We ran DFT-PBEsol on an ordered substitutional alloy with Si occupying 1/8 of the As sites in GaAs in F4̄3m (cell formula Ga₈As₇Si, SG F4̄3m, charge 0, tensile axis [111], other σij = 0) (remark: not checked against measurements; earlier instabilities weren't tested) and found that its theoretical tensile strength, taken at the first true-stress peak is 13.3 GPa, its engineering strain corresponding to the ideal tensile strength is 17.5 % and its change in ideal tensile strength relative to the pure host is 3.6 %.